Simulation summary

PBEsol ΔSCF on r²SCAN+rVV10 geometries predicts that a surface Co atom (bonded to 7 Si, and to Si of the adsorbate; 0.5 Å below the adsorbate-free surface's top heavy atom) beside reacted SiH3Cl (split into SiH3 (on Co and Si) and Cl (on Co and Si)) on bare CoSi2(111), ending in a Si-Co-Si trilayer (coverage 0.91 per nm²) (remark: its lab check passed, but had no case like this; other products may be lower) has a core-level Co 2p3/2 binding-energy shift (relative to the substrate's own line) of 0.27 eV. RPBE ΔSCF on r²SCAN+rVV10 geometries gives a surface Co atom (bonded to 9 Co, and to Mo of the adsorbate; level with the adsorbate-free surface's top heavy atom) beside reacted Mo(CO)6 (split into C5MoO5 (on Co) and CO (on Co)) on bare Co(0001) surface (adsorbate coverage of 1.19 per nm²) (remark: its lab check passed, but had no case like this; other products may be lower; about the mean of a spin-split line) a core-level Co 2p3/2 binding-energy shift (relative to the substrate's own line) of -0.10 eV.